First-principles data

- tungsten(V) chloride in C2/m: r2SCAN+U+rVV10 W 5d orbital occupancy per atom 4.2, Cl 3p orbital occupancy per atom 5.3, chlorine 3p band centre (filled states only, valence band top at zero) -2.78 eV
- wurtzite cobaltous oxide: HSE06 calculated energy gap 2.22 eV
- Zr5In4Al in P4/mmm: r2SCAN σ_abs/V for a small spherical nanoparticle in water at λ = 400–700 nm 14 μm²/μm³, σ_abs/V for a small spherical nanoparticle in water at λ = 700–1350 nm 6.7 μm²/μm³
- Rh3Bi in Pm-3m: r2SCAN Rh 4d orbital occupancy per atom 8.3, occupied Rh 4d band centre relative to EF -2.28 eV, Bi 6s orbital occupancy per atom 1.7, occupied Bi 6s band centre relative to EF -11.39 eV, Bi 6p orbital occupancy per atom 2.9, occupied Bi 6p band centre relative to EF -4.72 eV